Simulation summary

[r2SCAN+rVV10] 1L-antimonene contacted by VN(100): unrelaxed work of adhesion = 0.551 J/m², sheet-to-surface distance = 3.01 Å, contact work function = 3.78 eV, shift of the vacuum level caused by the 2D overlayer = 0.116 eV
[r2SCAN+rVV10] 1L-ZrS2 contacted by NbS2: unrelaxed work of adhesion = 0.259 J/m², sheet-to-surface distance = 3.24 Å, contact work function = 6.29 eV, shift of the vacuum level caused by the 2D overlayer = -0.0967 eV